According to GGA-PBEsol, Ba3PbS2O10 in Cm (remark: doubtful: it includes the strain energy of another functional's geometry) has an alloy formation enthalpy from the C2/m parent compounds Pb2SO5 and Ba2SO5 of -45.48 meV per atom.